compound	symmetry	functional	density of electronic states g(E) within roughly 0.2 eV on either side of the Fermi level [states/eV per atom]	mean Fermi velocity ⟨v_F⟩ [10⁵ m/s]
tetragonal hafnium(II) hydride	-	PBE	0.177	4.897
VTaSi2	Pmmm, no. 47	LDA	0.594	5.283